Calculated properties

At the DFT-PBE level, LaOH in Fddd shows a Voigt–Reuss–Hill shear modulus of 34.56 GPa and a polycrystalline Young's modulus (Hill) of 91.08 GPa.
According to PET-OMat-S (machine-learned potential), DyCo2SnGe in I4mm has a Voigt–Reuss–Hill shear modulus of 52.63 GPa, a polycrystalline Young's modulus (Hill) of 135.8 GPa, an elastic constant C11 of 163.3 GPa, an elastic constant C12 of 76.13 GPa, an elastic constant C13 of 82.79 GPa and an elastic constant C33 of 160.3 GPa.
At the PET-OMat-S (machine-learned potential) level, ordered Zn0.5Cd0.5O in P4/mmm shows a Voigt–Reuss–Hill shear modulus of 47.76 GPa, a polycrystalline Young's modulus (Hill) of 128.4 GPa, an elastic constant C11 of 204.1 GPa, an elastic constant C12 of 93.13 GPa, an elastic constant C13 of 111.7 GPa and an elastic constant C33 of 193.8 GPa.
According to PET-OMat-S (machine-learned potential), κ-Fe3AlC in Pm-3m has a Voigt–Reuss–Hill shear modulus of 130.8 GPa, a polycrystalline Young's modulus (Hill) of 326.7 GPa, an elastic constant C11 of 449.5 GPa, an elastic constant C12 of 100.0 GPa, an elastic constant C44 of 107.7 GPa and a VRH Poisson's ratio of 0.248.